Calculated properties

formula & space group & system & method & remark & result & measured \\
\hline
orthorhombic intermetallic CaZr2Ir2 & Fmmm, #69 & - & DFT-PBEsol & - & average volume per atom 21.9 Å3/atom & - \\
tetragonal palladium ruthenium silicide PdRu7Si4 & I-42m, #121 & keeping the PdPt7Si4 lattice & HSE12 & - & calculated band gap 0.00 eV & - \\
trigonal AsIn3NSb & P3m1, #156 & +1% strain applied along the [1-100] axis & DFT-r2SCAN & - & unit-cell edge length a 4.155 Å; unit cell dimension c 10.47 Å; mass density 5.935 g cm⁻³; average distance from each atom to its closest neighbor 2.444 Å; minimum first-shell distance around In 2.162 Å; maximum distance from In to its first-shell neighbors 2.743 Å & - \\
cubic rubidium vanadium chloride RbVCl6 & F-43m, #216 & keeping the KVCl6 lattice & HSE12 & - & calculated minimum direct energy gap 2.404 eV & - \\
AlNTi2 MAX phase & - & biaxially strained by -1% in the (0001) plane & DFT-HSE06 & - & softest optical mode frequency at q = 0 (negative if unstable) 110.3 cm^-1 & - \\
Tl2SrSnTe4 & I-42m & - & DFT-HSE06 & - & mass density 6.574 g cm⁻³; average distance from each atom to its closest neighbor 3.013 Å; unit-cell edge length a 8.388 Å; unit cell dimension c 8.080 Å; ⟨d⟩ from the Tl site to its 14 NNs 3.875 Å & - \\
rhombohedral Al2In3N3P2 & R3m, #160 & - & DFT-PBEsol & without LO-TO splitting & highest optical phonon frequency at Γ 698 cm^-1 & - \\
CdSnO3 & P21/m & -0.75% uniaxial strain along [010] & DFT-PBEsol & without LO-TO splitting & highest optical phonon frequency at Γ 654 cm^-1 & - \\
hexagonal intermetallic ZrAu3 & P63/mmc, #194 & - & EAM (force field) & - & isotropic shear modulus μ (Hill approximation) 18.57 GPa; Young's modulus (Voigt–Reuss–Hill average) 53.32 GPa; elastic tensor component C11 161.2 GPa; elastic tensor component C12 133.5 GPa; elastic tensor component C13 112.8 GPa; elastic tensor component C33 198.2 GPa & - \\
trigonal HfS5SeTa2 & P3m1, #156 & - & r2SCAN+D3(BJ)+SOC & - & E_f -1.38 eV/atom & - \\
Sc2InAl3N6 & P-3m1 & - & WC & - & calculated band gap 1.09 eV & - \\
Ba3Ti2S7 & I4/mmm & - & DFT-PBEsol & - & bulk elastic modulus 68 GPa & - \\
Rb2SrSnS4 & I-42m & - & r2SCAN+D3(BJ) & - & static dielectric constant κ 8.0 & - \\
hexagonal intermetallic Y3CuIn2Al3 & P-62m, #189 & - & DFT-PBEsol & - & bulk elastic modulus 79 GPa & - \\
inverse Heusler CoFe2Si & F-43m, #216 & +1.5% (001) biaxial strain, out-of-plane dimension fixed & PET-OMat-S (machine-learned potential) & without LO-TO splitting & highest optical phonon frequency at Γ 301 cm^-1 & - \\
orthorhombic indium aluminum arsenide InAl2As3 & Imm2, #44 & P = 4 GPa & DFT-r2SCAN & - & average volume per atom 23.3 Å3/atom & - \\
tetragonal copper zinc selenide Cu5ZnSe & P4/mmm, #123 & - & HSEsol & - & calculated band gap 0.00 eV & - \\
YHf2Al6 & P6/mmm & - & MS-B86bl & - & E_f -0.38 eV/atom & - \\
Mg7Se3Te4 & R3m & - & DFT-PBEsol & - & electron effective mass 0.20 m_e & - \\
tetragonal lanthanum lutetium tin nitride La2LuSnN & P4/mmm, #123 & - & DFT-HSE06 & - & calculated band gap 0.00 eV & - \\
rhombohedral CdPb4STe4 & R-3m, #166 & +3% strain applied along the [1-100] axis & DFT-HSE06 & - & average transverse strain -0.922 % & - \\
tetragonal iron copper sulfide FeCu4S4 & I-42m, #121 & P = 1.5 GPa & DFT-r2SCAN & - & magnetization M 0.44 μ_B/atom & - \\
Cd3HgTe4 & R3m & +0.75% uniaxial strain along [1-100] & evGW0@r2SCAN & - & calculated minimum direct energy gap 0.919 eV & Cd0.75Hg0.25Te (alloy, F-43m): optical gap = 1.15 eV (film, electrodeposited as x = 0.72, annealed at 300 C with Hg loss, optical absorption) \\
TlO3Cl & R3m & - & DFT-r2SCAN & - & static dielectric constant κ 15.7 & - \\